DFT results

With r2SCAN+rVV10, we obtain for monoclinic C3H6IN3S2 [C2/c, no. 15] an E above hull of 139 meV per atom, an atomisation energy per atom of 4.08 eV/atom, a D_calc of 2.30 g/cm³ and an E_form (SOC) of -0.138 eV/atom.